Simulation summary

MACE-MPA-0 (machine-learned potential) predicts that TiZrGe (space group No. 139) has a volume of 18.5 A^3/atom. LDA gives SrSnF6 (space group No. 225) a volume of 20.1 A^3/atom.